According to PBEsol, the (100) surface of SrO2 in Immm (14.7 Å film) has a calculated minimum vertical band gap of 1.840 eV.

According to HSE06, Li_{Zn} (site 4 of 4) in ordered Mg₀.₅Zn₀.₅S₀.₈₇₅Se₀.₁₂₅ in P3m1 (1/12 substitution) has a calculated widest band gap in the vicinity of the Fermi level of 3.419 eV and a calculated HOMO-LUMO energy gap ΔEHL of 0.000 eV.

At the PBEsol level, Ge_{Sn} in stannite-type Cu₂CoSnSe₄ (1/4 substitution) (remark: doubtful) shows a M_tot per cell of 0.157 μ_B and a largest local magnetic moment (spin contribution) of 1.840 μ_B.

At the r²SCAN+D3(BJ) level, Sb_{Sn} in SnZrBr₆ in C2/m (1/4 substitution) shows a unit-cell edge length a of 7.049 Å, a length of lattice vector b of 11.52 Å, a unit cell dimension c of 6.961 Å, an average nearest-neighbor distance at the 6-coordinate dopant site of 2.988 Å and a lattice volume change on a per-atom basis of 1.329 %.

According to r2SCAN, Heusler ErAg₂In(110) (7.3-Å-thick slab) has an electronic density of states near the Fermi level (within about 0.2 eV) of 1.124 states/eV per atom, a spin polarization ratio near the Fermi energy of -54.17 % and a largest local magnetic moment (spin contribution) of 2.782 μ_B.

At the PET-MAD-S 1.6 (machine-learned potential) level, Cd₅ZnSe₆(101̄0) in P31m (19.1-Å-thick slab) shows a surface energy of 0.33 J/m^2.

At the TM level, Mg_{Sn}⁰ in Mg₄Ag₃Sn in R3̄m (cell size N_atoms = 32) shows an electronic density of states near the Fermi level (within about 0.4 eV) of 0.292 states/eV per atom.

According to r2SCAN, a thin film exposing the (110) face of Mn₂Fe₃Co₂ (around 11 Å in thickness, indices relative to the ordered structure's axes) (remark: doubtful: the cell isn't fully relaxed) has a work function of 4.43 eV.

At the PBEsol level, La₂Ni₄Sb₂CN in C2/m shows a compression modulus of 124 GPa.

At the PET-OMAD-S (machine-learned potential) level, Vac_{Zn}⁰ (next to 1 Se and 3 Te) in CdZn₂Se₂Te in P3m1 (24-atom supercell, referenced to the pure elements) shows a formation energy of 2.34 eV.

According to HSE06, BaIr2PdGa4 in R-3m has an electronic density of states near the Fermi level (within about 0.2 eV) of 0.294 states/eV per atom.

At the PBEsol level, a free-standing 2D crystal of WOF₃ shows an electronic density of states near the Fermi level (within about 0.4 eV) of 0.576 states/eV per atom.